{"compound": "bixbyite indium sesquioxide", "system": "manganese-for-indium substitution (Mn_In), In site, CN = 6 (O), d_avg = 2.18 Å, M = 3 μB (q = +1), 4 μB (q = 0), metastable at q = 0", "method": "r²SCAN", "remark": "one charge would lose its carrier to a band; the host also self-traps holes; from an extrapolated curve; such barriers missed their lab check, and real ones can be far lower", "Marcus barrier height for hole trapping at the defect with charge 0 [eV]": 0.13}
{"compound": "α-gallium(III) nitride", "system": "nitrogen–iron defect pair (N_i–Fe_Ga), total magnetic moment 4 μB for q = +2 and 3 μB for q = +1", "method": "DD-r²SCAN", "remark": "may be a broken-symmetry spin state; such barriers missed their lab check, and real ones can be far lower", "Marcus electron-capture barrier, q = +2 [eV]": 1.28, "classical barrier to hole trapping by the defect in charge state +1, from configuration-coordinate curves [eV]": 0.07, "Marcus barrier height for hole trapping at the defect with charge +1 [eV]": 0.09}
{"compound": "cubic yttrium(III) oxide", "space_group": "Ia-3, no. 206", "system": "zinc-for-yttrium substitution (Zn_Y), on Y bonded to 6 O at 2.28 Å on average, magnetization 0 μB per cell at charge -1 and 1 μB per cell at charge -2", "method": "DD-r²SCAN", "remark": "it has rearranged away from the named sites; one charge is never the lowest (negative U); one vibration describes it poorly; from an extrapolated curve; such barriers missed their lab check, and real ones can be far lower", "Marcus electron-capture barrier, q = -1 [eV]": 0.22}
{"compound": "baddeleyite-type hafnium dioxide", "system": "tantalum–barium defect pair (Ta_Hf–Ba_Hf), total magnetic moment 0 μB for q = -1 and 1 μB for q = -2", "method": "r²SCAN", "remark": "from an extrapolated curve; such barriers missed their lab check, and real ones can be far lower", "Marcus electron-capture barrier, q = -1 [eV]": 0.06}